First-principles data

At the r2SCAN ΔSCF on r2SCAN+rVV10 geometries level, a surface Ni atom (bonded to 6 Si; 2.0 Å below the surface's top heavy atom; one of 4 alike) of bare NiSi (010) substrate (Pnma axes, b < a, c) (remark: its lab check passed, but had no case like this; the thin slab distorts; the surface is metastable, as it has a lower form; its calibration, in a metal, may not carry over) shows a Ni 2p3/2 core-level binding energy relative to EF (calibrated against one experimental peak) of 853.55 eV.
At the r2SCAN ΔSCF on r2SCAN+rVV10 geometries level, a surface Ni atom (bonded to 6 Al and 4 Ni; 0.2 Å below the surface's top heavy atom; one of 8 alike) of pristine NiAl (110) facet (remark: its lab check passed, but had no case like this) shows a Ni 2p3/2 core-level binding energy relative to EF (calibrated against one experimental peak) of 852.50 eV, a ΔEB(Ni 2p3/2) relative to the substrate line of -0.38 eV, an initial-state contribution to the substrate-referenced nickel 2p3/2 binding-energy shift of -0.31 eV and a core-hole screening contribution to the Ni 2p3/2 BE shift relative to the substrate signal of -0.07 eV.
At the RPBE ΔSCF on r2SCAN+rVV10 geometries level, a surface Ni atom (bonded to 8 Ni; level with the surface's top heavy atom; one of 16 alike) of Ni(100) (clean surface) (remark: its calibration, in a metal, may not carry over; about the mean of a spin-split line) shows a Ni 2p3/2 core-level binding energy relative to EF (calibrated against one experimental peak) of 851.51 eV.